Calculated properties

GaAlCu$_2$Co$_2$Ru$_2$ [P4mm, #99] by DFT-LDA → mean density of states in a window of roughly ±0.2 eV centred on E$_F$ 1.293 states/eV per atom, spin polarisation near the Fermi level -33.00 %, largest atomic spin magnetic moment 0.900 Bohr magnetons